Calculated properties

Compound	Symmetry	System	experiment	Theory	Remark	Average electron effective mass [m_0]
ordered MgGe0.5Si0.5N2	Pc, monoclinic	-1.5% uniaxial strain along [010]	-	PBE	-	0.30
ordered Ge0.75Si0.25O2	P2/m, monoclinic	-	-	PBEsol	-	0.28
ordered In0.2Ga0.4Al0.4As	Cm, monoclinic	+2% biaxial strain in the (001) plane, other dimensions held	-	r2SCAN	-	0.07
PtP2SnSe6	C2, monoclinic	+1% uniaxial strain along [001]	-	r2SCAN+rVV10	-	0.55
ScGe2SbTe5	P3m1, trigonal	-1% biaxial strain in the (0001) plane	-	rev-vdW-DF2	doubtful	0.46
HfSn2GeSi2N8	Pm, monoclinic	+0.8% biaxial strain in the (001) plane	-	LDA	-	0.32
LuVS4	I41/amd	-3% uniaxial strain along [110]	-	RPBE	-	0.55
ordered Ge1.5SnSi0.5N4	Pm, monoclinic	+3% uniaxial strain along [100], other dimensions held	-	PBEsol	-	0.21
ordered In0.4Ga0.2Al0.4P	R3m, rhombohedral	-	-	r2SCAN	-	0.16
NbAlScLiO6	Pm, monoclinic	-	-	r2SCAN	doubtful	4.79
LaNaSeTe	R3m, rhombohedral	-	-	PBE	-	0.60
ordered In0.5Al0.5P	P-4m2, tetragonal	-	-	r2SCAN	-	0.30
ordered Hf0.25Ti0.75O2	Pmmm, orthorhombic	-	-	r2SCAN	doubtful	1.00
ordered Ge1.5Si1.5N4	C2, monoclinic	-	-	PBE	-	0.34
TaGaC2	P63mc, hexagonal	-	-	RPBE	-	0.59
Janus SnSSe	P3m1, trigonal	-1.5% biaxial strain in the (0001) plane	-	MS2	-	0.34
Zr2PbBaO6	Pmm2, orthorhombic	+1.6% uniaxial strain along [001]	-	PBEsol	-	0.68
ScSbSe3	-	two-dimensional structure	-	PBE	-	0.21
B1 lithium chloride	-	-	-	GLLB-SC	-	0.49
ZnBeS2	R3m, rhombohedral	+1% biaxial strain in the (0001) plane	-	PBEsol	-	0.41
Ba2MgTeO6	Fm-3m, cubic	-	-	PBE	-	0.33
SnSi5C6	P3m1, trigonal	+2.4% uniaxial strain along [0001]	-	GFN1-xTB (tight binding)	-	0.85
antifluorite magnesium plumbide	-	at 4 GPa	Mg2Pb (Fm-3m) at ambient pressure: electron mass 0.04 m_e	r2SCAN	doubtful: the gap is so narrow that the bands may be inverted	0.24
ordered In0.5Ga0.5AlS3	Cm, monoclinic	-	-	LDA	doubtful	0.34
Pb2SnTiO6	P4/mmm	at 4 GPa	-	PBEsol	doubtful	0.69
AlB3N3P	Pmm2, orthorhombic	at 4.5 GPa	-	PBE+D3(BJ)	-	0.35
thortveitite-type indium germanate	C2/m, monoclinic	+2% uniaxial strain along [010], other dimensions held	-	TPSS	-	0.24
GeC3O8	C2, monoclinic	+3% uniaxial strain along [100], other dimensions held	-	LDA	-	1.04
ordered Hf0.5Zr0.5GeO4	Cm, monoclinic	-	-	PBEsol	-	0.56
ordered Zr0.5Ti0.5CoAs	P-4m2, tetragonal	-	-	r2SCAN	doubtful	1.94
Ti2LaKO6	Fm-3m, cubic	-	-	PBE	-	0.59
ordered Mg0.2Zn0.8S0.8Se0.2	R3m, rhombohedral	+1.5% uniaxial strain along [1-100], other dimensions held	-	PBEsol	-	0.16